Simulation summary

monoclinic HfO2 (space group P21/c), La on Hf's site next to Nb on Hf's site, charge +2, spin 1, about C1 symmetry, nucleus: Nb with 7 O at 1.87 to 2.27 Å, part of the defect, 7.77 Å from the atom with the most spin | PBEsol on HSE06 geometries (remark: transition-metal guests' couplings missed their lab check) | isotropic part of the ⁹³Nb hyperfine tensor: -0.39 MHz | anisotropic hyperfine constant b of ⁹³Nb (A∥ = a + 2b): 0.07 MHz
uncovered (111) face of copper, C atom (bonded to 3 H and C; one of 3 alike) of intact adsorbed AsH2(tBu), coverage 1.14 per nm² | r²SCAN on r²SCAN+rVV10 geometries (remark: the hole is probably overscreened in this small cell) | Bader charge on core-ionised C, counting the hole's positive charge: -1.13 e | adsorbate's uptake of Bader electrons in response to core ionisation (overstates the charge transfer): 0.44
amorphous oxide with a metal composition of In:Ga:Zn = 4:1:1, In atom (bonded to 6 O at 2.16 to 2.41 Å), defect-free, quenched sample 5 | r²SCAN with semicore states (remark: such values missed their lab check, which had only other elements; a learned potential made the glass) | ¹¹⁵In quadrupole coupling C_Q (eQV_zz/h): 289 MHz
lanthanum-doped HfO2 in the polar Pca2_1 phase, La on 6.25% of cation sites with compensating V_O on 1.56% of O sites, (001) film at 0% biaxial strain, one quasi-random Hf30La2O63 cell, single domain, axis 1 the long one and 3 along the polarization as counted from fluorite | r²SCAN (remark: not checked against measurements) | elastic constant C11: 343 GPa | elastic constant C22: 374 GPa | elastic constant C33: 379 GPa | elastic constant C23: 126 GPa | elastic constant C13: 104 GPa | elastic constant C12: 132 GPa
non-crystalline In-Ga oxide of metal composition In:Ga = 1:1, O atom (neighbours Ga at 1.77 Å (which has 4 O), Ga at 1.79 Å (4 O)), defect-free, quenched sample 8, 1 eV broadening, energy scale calibrated to ZnO's measured peak | r²SCAN with half a core hole (remark: such values missed their lab check; a learned potential made the glass) | O K-edge XANES onset energy at σ = 0.25 Mb: 531.88 eV | center of mass of the O K-edge XAS spectrum between 528 and 548 eV: 538.97 eV | O K-edge XANES peak energy (peak 1 of 2): 537.0 eV | O K-edge NEXAFS peak energy (2nd peak out of 2): 539.5 eV
hydroxylated m-ZrO2(-111) at a bridging OH coverage of 4.5 nm⁻², Cl atom (bonded to Si, and to Zr of the surface; one of 2 alike) of intact adsorbed SiHCl3, coverage 0.75 per nm² | HSE06 ΔSCF on r²SCAN+rVV10 geometries (remark: not checked against measurements; at best metastable, as a reacted form is lower; a bond of the surface opens) | Cl 2p3/2 XPS chemical shift referenced to the Cl atom bonded to Si in the free SiHCl3 molecule: -3.33 eV
W in place of one Ta atom 3.3 Å below the N-terminated ε-TaN(10-11) surface | BEEF-vdW on rescaled rev-vdW-DF2 geometries (remark: the same calculation in rev-vdW-DF2 missed its lab check on pure metals) | substitution energy of W for Ta relative to bulk W and bulk Ta: 1.45 eV
amorphous oxide with a metal composition of In:Ga:Zn = 1:1:4, Ga atom (bonded to 5 O at 1.88 to 2.10 Å), defect-free, quenched sample 6 | LAK on r²SCAN geometries (remark: such values missed their lab check; a learned potential made the glass) | C_Q (e²qQ/h) of ⁷¹Ga: -7.3 MHz
gas-phase oxidative addition Rh(EtCp)(CO) + H2S → RhH(EtCp)(SH)(CO) | PBE0-D3(BJ)//ωB97X-D3(BJ) (remark: the same calculation in ωB97M-V missed its lab check on transition metals' reaction enthalpies) | ΔH of reaction at 298 K: -158.8 kJ mol⁻¹
amorphous In-Ga-Zn oxide (In:Ga:Zn = 1:4:1), O atom (bonded to 3 Ga and 1 Zn; 3.56 Å from the defect) at an O vacancy holding two H (charge +2; as one H on metal and a hydroxyl; the missing O was bonded to 3 Ga and 1 Zn; nearest metals Ga at 1.8 Å, Ga at 2.0 Å, Ga at 2.4 Å, Zn at 2.7 Å and Ga at 3.5 Å) | HSE06 on r²SCAN geometries (remark: such values missed their lab check; a learned potential made the glass) | ¹⁷O quadrupolar coupling constant C_Q: -2.70 MHz
wurtzite AlN (space group P6_3mc), substitutional hafnium impurity at the aluminum site adjacent to a substitutional scandium impurity at the aluminum site, charge 0, spin 1/2, about C1 symmetry, nucleus: Sc with 4 N at 2.05 to 2.11 Å, part of the defect and with the most spin | HSE06 | spin-up minus spin-down electron count in the atom's Voronoi cell: 0.306 electrons | s-orbital spin population in the atom's PAW sphere: 0.006 electrons | site-projected net spin of p character (PAW sphere): 0.029 electrons | d-projected spin magnetization within the atom's PAW sphere: 0.197 electrons
the sublimation Sr2(C9H19N4)4(s) → Sr2(C9H19N4)4(g) (C9H19N4 has SMILES CC(=CC(C)=NN(C)C)[N-]N(C)C), molecular crystal, space group P21/c, 2 formula units per primitive cell | rev-vdW-DF2 (remark: this method missed its lab check on differences between like compounds; this functional's sublimation energies depend on the pseudopotentials) | ΔE_sub (static, no vibrations): 237.5 kJ mol⁻¹ | Δ_subH at 298 K (approximated by static Δ_subE − 2RT): 232.5 kJ mol⁻¹ | energy cost of breaking up the lattice into free molecules without geometry relaxation: 255.8 kJ mol⁻¹ | energy change upon gas-phase geometry optimization of a molecule extracted from the crystal: -18.3 kJ mol⁻¹
ordered Hf0.5Zr0.5O2 (space group Pc), substitutional platinum impurity at the hafnium site, polar orthorhombic phase, Hf and Zr in alternate (001) planes, charge +1, spin 1/2, about C1 symmetry | PBEsol on HSE06 geometries | total net spin on hafnium atoms: 0.00 electrons | total net spin on oxygen atoms: 0.67 electrons | total net spin on platinum atoms: 0.33 electrons | total net spin on zirconium atoms: 0.00 electrons
reaction Hf(NH2)(Cp)* → Hf(NH2)* + (Cp)* on Hf/N-terminated HfN(100) | r²SCAN+rVV10//rev-vdW-DF2 (remark: the same calculation in rev-vdW-DF2 missed its lab check; the saddle has no imaginary mode on a rigid slab; close to its periodic image, so may depend on the cell's size; DFT didn't follow the whole path) | barrier height from the adsorbed reactant to the transition state: 1.76 eV
gaseous As(OH)(OiPr), name: hydroxo(isopropoxo)arsenic | ωB97M-V//ωB97X-D3(BJ) (remark: not checked against measurements) | AEA: 0.91 eV
zinc blende Si0.5Ge0.5, substitutional silver impurity at the silicon site, an ordered alloy, charge +1, spin 1, about Cs symmetry, nucleus: Ge with 4 Si at 2.40 Å, 3.84 Å from the atom with the most spin, mean of 2 alike | HSE06 (remark: the isotropic part lacks core polarization) | germanium-73 hyperfine tensor eigenvalue closest to zero: -2.47 MHz | germanium-73 hyperfine tensor eigenvalue with the middle absolute value: -2.56 MHz | ⁷³Ge A-tensor eigenvalue of largest magnitude: -5.85 MHz